Calculated properties

compound, case, functional, remark, ZPE of the transition state minus that of the free gas and the empty glass [eV]
carbon-doped oxide (SiCOH) with one CH3 for every three Si (amorphous Si30C10O55H30 model), "reaction Si-CH3 + H2S → Si-SH + CH4 of one molecule with one Si-CH3 bond, for one representative 1.84 Å Si–C bond, attacked Si coordinated by 3 O and 1 C, leaving C by 3 H and 1 Si, at 110°, 111° and 111° to the breaking bond", r2SCAN+rVV10, the glass is a bond-switching model; the saddle has a second imaginary mode, 0.00
"H-containing amorphous SiOCN (11 at.% H, simulated as Si40O40N18C10H14)", "reaction Si-C + HCl → Si-Cl + H-C of one molecule with one Si-C bond, at one 1.98 Å bond picked for a low product, with the attacked Si bonded to 2 O, 1 N and 1 C, and the leaving C to 2 H and 2 Si at angles of 97°, 109° and 140° to the bond", r2SCAN+rVV10, the glass is a bond-switching model; other bonds change too, -0.02
hydrogenated amorphous carbon (a-C:H) with 36% H (modelled as C96H54), "reaction C-C + HBr → C-Br + H-C of one molecule with one C-C bond, at one 1.57 Å bond picked as typical, with the attacked C bonded to 1 H and 3 C, and the leaving C to 4 C at angles of 98°, 104° and 121° to the bond", r2SCAN+rVV10, "the glass is a bond-switching model; the highest of 2 saddles; rough, as the saddle's unstable mode wasn't resolved; the product is barely a minimum", 0.16